Simulation summary

We ran r²SCAN+rVV10 on EuH2S2 (space group P-3m1, No. 164) and found that its enthalpy of formation is -1.0 eV atom⁻¹.
We ran DFT-PBE on sodium tin oxide (Na4SnO3) (space group Cc, No. 9) and found that its enthalpy of formation is -1.4 eV atom⁻¹.
When Fe3O4F (space group C2, No. 5) is calculated with r²SCAN+U, the enthalpy of formation is -1.8 eV atom⁻¹.
We ran DFT-PBE on SrWO2N (space group Imma) and found that its enthalpy of formation is -2.0 eV atom⁻¹.
We ran DFT-r2SCAN on TlCu6S4 (space group I4/mmm) and found that its enthalpy of formation is -0.3 eV atom⁻¹.
We ran r²SCAN+D3 on HfTeO5 (space group P-1, No. 2) and found that its enthalpy of formation is -2.2 eV atom⁻¹.
We ran DFT-r2SCAN on niobium vanadium fluoride (NbVF6) (space group Fm-3m, No. 225) and found that its enthalpy of formation is -3.2 eV atom⁻¹.
We ran r²SCAN+rVV10 on Ag3BO3 (silver orthoborate) (space group R-3c, No. 167) and found that its enthalpy of formation is -1.0 eV atom⁻¹.
When RhAuSnBi3 (space group Cm) is calculated with DFT-r2SCAN, the enthalpy of formation is -0.1 eV atom⁻¹.
When magnesium cadmium sulfide (MgCdS2) (space group P21/c, No. 14) is calculated with r²SCAN+rVV10, the enthalpy of formation is -1.1 eV atom⁻¹.
We ran DFT-r2SCAN on NaBaFe2O6 (space group Fm-3m) and found that its enthalpy of formation is -1.7 eV atom⁻¹.
When Fe2CoIr intermetallic (space group P4/mmm, No. 123) is calculated with r²SCAN+rVV10, the enthalpy of formation is -0.2 eV atom⁻¹.
When orthorhombic beryllium silicon nitride (space group Pna21, No. 33) is calculated with DFT-HSE06, the enthalpy of formation is -1.3 eV atom⁻¹.
When LaBO3 (lanthanum borate) (space group P212121, No. 19) is calculated with DFT-PBE, the enthalpy of formation is -3.0 eV atom⁻¹.
We ran r²SCANh on CsAgF4 (cesium tetrafluoroargentate(III)) (space group I4/mcm, No. 140) and found that its enthalpy of formation is -1.9 eV atom⁻¹.
We ran rev-vdW-DF2 on rhodium zirconium telluride (RhZr3Te2) (space group P4mm, No. 99) and found that its enthalpy of formation is -0.7 eV atom⁻¹.
We ran DFT-r2SCAN on NaFe(BF4)F2 (space group P2/c, No. 13) and found that its enthalpy of formation is -2.8 eV atom⁻¹.
When FeS (iron(II) sulfide) (space group R32, No. 155) is calculated with DFT-r2SCAN, the enthalpy of formation is -0.5 eV atom⁻¹. As measured, FeS (α, P-62c) has a formation enthalpy of -95.1 kJ/mol.
When potassium ruthenium oxide (KRuO2) (space group C2/m, No. 12) is calculated with r²SCAN+rVV10, the enthalpy of formation is -1.3 eV atom⁻¹.
We ran DFT-r2SCAN on manganese nickel antimonide (MnNiSb) (space group R-3m, No. 166) and found that its enthalpy of formation is -0.3 eV atom⁻¹.
When LaCoAlCmO6 (space group P21, No. 4) is calculated with r²SCAN+U, the enthalpy of formation is -3.1 eV atom⁻¹.
When beta-lead phosphate is calculated with DFT-PBE, the enthalpy of formation is -1.9 eV atom⁻¹. Measurements on Pb3(PO4)2 (C2/c) find a formation enthalpy of -2594 kJ/mol (298.15 K).
We ran r²SCAN+rVV10 on cesium palladium bromide (Cs4PdBr2) (space group I-42d, No. 122) and found that its enthalpy of formation is -1.1 eV atom⁻¹.
We ran r²SCAN+U on cerium platinum chromium oxide (CePt3Cr4O12) (space group Im-3, No. 204) and found that its enthalpy of formation is -1.9 eV atom⁻¹.
When manganese thorium nitride (MnTh2N2) (space group I4/mmm, No. 139) is calculated with r²SCAN+rVV10, the enthalpy of formation is -1.1 eV atom⁻¹.
When CaYRh2 intermetallic (space group P4/mmm, No. 123) is calculated with DFT-r2SCAN, the enthalpy of formation is -0.6 eV atom⁻¹.
We ran DFT-HSE06 on cesium silver chloride (CsAgCl2) (space group I-4m2, No. 119) and found that its enthalpy of formation is -1.4 eV atom⁻¹.
We ran DFT-r2SCAN on Eu2BeSi3 (space group P6/mmm) and found that its enthalpy of formation is -0.6 eV atom⁻¹.
When LiTiN2 (space group R-3m) is calculated with DFT-r2SCAN, the enthalpy of formation is -1.0 eV atom⁻¹.
When strontium protactinium oxide (SrPa2O6) (space group P-31m, No. 162) is calculated with DFT-r2SCAN, the enthalpy of formation is -3.7 eV atom⁻¹.
We ran DFT-r2SCAN on samarium palladium phosphide (SmPd2P2) (space group I4/mmm, No. 139) and found that its enthalpy of formation is -1.1 eV atom⁻¹.
We ran DFT-PBE on MnFeCo2 (space group Fm-3m) and found that its enthalpy of formation is 0.0 eV atom⁻¹.